First-principles data

formula, symmetry, system, method, remark, result
4H-SiC, P63mc, "vacancy of C, 4H polytype, charge -1, spin 1/2, on the quasi-cubic site of C, about Cs symmetry, nucleus: C with 4 Si at 1.87 to 1.95 Å, 3.54 Å from the atom with the most spin, mean of 2 alike", r²SCAN on HSE06 geometries, in a test radical the isotropic part was over 25% off the all-electron value, isotropic HFCC for ¹³C 24.0 MHz; axial component b of the carbon-13 hyperfine tensor (A∥ = a + 2b) 3.21 MHz
"*CCHCHCHC(C)CHC → *CCHC(C)CHCHCC + *H on CO*-precovered Ru(0001), 3.9 CO* nm⁻²", -, A = 1.02 nm², harmonic transition-state theory on rev-vdW-DF2, "this method missed its lab check on clean surfaces' barriers; the barrier may be too high, as the path starts above the reactants' lowest state", "base-10 logarithm of the forward reaction rate constant in s⁻¹ at 200 °C -1.7; base-10 logarithm of the forward reaction rate constant in s⁻¹ at 300 °C 1.0; base-10 logarithm of the forward reaction rate constant in s⁻¹ at 400 °C 2.9; log10 of the site-normalized backward rate constant in s⁻¹ at unit coverages, 300 °C 4.4"
surface-bound Ti[N(CH3)2]3 on Al3Ti(110) with aluminum termination, -, -, r²SCAN+rVV10//rev-vdW-DF2, the same calculation in rev-vdW-DF2 missed its lab check, "formation energy taking Ti(s), CH4(g), NH3(g) and H2(g) as the reference states 2.60 eV"
N occupying the oxygen site in a-InGaZnO4, -, "O site originally coordinated by two Ga (1.85, 1.86 Å) and one Zn (2.11 Å), Fermi level at the CBM, referenced to ½N2 and ½O2", DD-PBE0, "a learned potential made the glass; not checked against measurements, and a related check on crystals missed; one site in one model", "defect formation energy, q = -1 3.30 eV"
a single Pt adatom on graphene, -, -, r²SCAN+rVV10, -, "shortest adatom–C bond length at the saddle point of the hop with the lowest activation energy 2.02 Å; height above the topmost atom of the clean surface at the saddle point of the lowest-barrier hop 2.17 Å; q_Bader(TS), lowest-barrier hop 0.03 e; absolute Hirshfeld spin moment of the adatom at the saddle point of the easiest hop 0.00 μB"
CHCHO/Cu(111), -, -, rev-vdW-DF2, -, Bader net charge Q_ads -0.75 e; ΔΦ_ads at an area of 0.9 nm² per adsorbate -0.16 eV; harmonic ν_max of the adsorbate 2928 cm-1
MgO (magnesium monoxide), "Fm-3m, No. 225", "Sr on the Mg site, defect charge q = 0, n_def = 1 × 10^20 cm^-3, T = 300 K, RTA solution", PBEsol (partly with r²SCAN force constants) + T-matrix and Boltzmann transport, the same calculation in r2SCAN missed its lab check, phonon frequency at 50% cumulative lattice thermal conductivity 6.2 THz; phonon mean free path Λ corresponding to a normalized cumulative thermal conductivity of 50% 24 nm
CoSi2 (cobalt disilicide), "Fm-3m, No. 225", "free-standing (110) slab, 0.75 nm thick,, 4 atomic layers thick, top surface covered by an ordered chlorine overlayer at 5 atoms nm⁻²", PBEsol on rescaled r²SCAN geometries, this method missed its lab check on elements' work functions, "electron work function W, mean of the top and bottom sides 4.98 eV"
quartz (silicon(IV) oxide), "P3_221, No. 154", "complex of C on the Si site and a Si vacancy, charge -3, spin 1/2, about C1 symmetry, nucleus: C with 3 O at 1.20 to 1.35 Å, part of the defect, 6.07 Å from the atom with the most spin", DD-PBE0 on HSE06 geometries, "HSE06, which gave the structure, may spread the hole too far", isotropic HFCC for ¹³C 0.00 MHz; axial component b of the carbon-13 hyperfine tensor (A∥ = a + 2b) 0.07 MHz; spin density integrated over the atom's Voronoi cell 0.000 electrons
Pca2_1 HfO2:Sc with 6.25% Sc on the cation sublattice and 1.56% compensating plus 3.12% uncompensated V_O on the O sublattice, -, "zero stress, single Hf30Sc2O61 SQS, homogeneous polarization switching via the tetragonal phase", DFT (PBEsol), the same calculation in r2SCAN+rVV10 missed its lab check; real films switch at far lower fields, "theoretical intrinsic coercivity from the steepest slope of the polarization-reversal path, forward 15.4 MV/cm; E_c (intrinsic, max. path slope, backward) 13.0 MV/cm"
wurtzite aluminium nitride, -, "Al vacancy, net spin moment: 2 μB for charge -1, 1 μB for charge -2", r2SCAN meta-GGA, "from an extrapolated curve; such barriers missed their lab check, and real ones can be far lower", classical hole capture barrier at charge -2 from the configuration coordinate diagram 1.58 eV
polar orthorhombic (Pca21) HfO2 with Ti on 6.25% of the cation sites, -, "(111) film at +2% biaxial strain, one quasi-random Hf30Ti2O64 cell, uniform polarization reversal with oxygen crossing the cation planes, through Pbcm", DFT-LDA, not checked against measurements, "ferroelectric switching barrier 171.1 meV per formula unit; relative energy of the reversed state (initial state = 0, dopants not redistributed) 3.1 meV per formula unit; P_s = ΔP/2 along the c axis 71.4 μC/cm2"
dissociation of C2H3N3 into H⁺ and C2H2N3⁻ in aqueous solution, -, "ligand, in any protonation state: 1,2,3-triazole", ωB97M-V/C-PCM//B3LYP-D4 with no outer waters and a literature proton hydration energy, the same calculation in ωB97M-V/SMD missed its lab check, "dissociation constant (pKa, 25 °C) 11.6"
the reaction MoOBr3* → MoBr3* + O* on Mo/N-terminated β-Mo2N(001), -, -, r²SCAN+rVV10//rev-vdW-DF2, the same calculation in rev-vdW-DF2 missed its lab check; a much lower path may exist; a reactant or product has no intact minimum, energy barrier for the surface reaction from the adsorbed initial state 1.37 eV
amorphous In-Ga-Zn oxide (In:Ga:Zn = 1:3:2), -, "H atom (neighbours Zn at 1.60 Å (which has 4 O); nearest O at 2.52 and 2.56 Å) with the most spin in its sphere at interstitial H (charge 0; as H on metal; nearest metals Zn at 1.6 Å, Ga at 2.5 Å, Zn at 2.8 Å, Ga at 3.0 Å and In at 3.2 Å)", r2SCAN meta-GGA, a learned potential made the glass; the structure isn't a minimum in HSE06; this form is never the stable one in HSE06, spin-up minus spin-down s-electron count in the atomic PAW sphere 0.208 electrons
Ni_4 on monolayer h-BN, -, "putative global minimum, unreacted with the surface", r²SCAN+rVV10, this method missed its lab check, "cluster binding energy per atom vs. separated adatoms on the surface (positive = bound) 1.73 eV; binding energy of one atom to the rest of the adsorbed cluster, relative to an isolated adatom (positive if bound) 2.49 eV; energy per atom relative to the bulk metal 2.46 eV; per-atom atomisation energy of the adsorbed cluster into gas-phase atoms, leaving the clean slab 2.39 eV; fragmentation energy, N → 2 + 2 atoms, both fragments adsorbed 2.87 eV"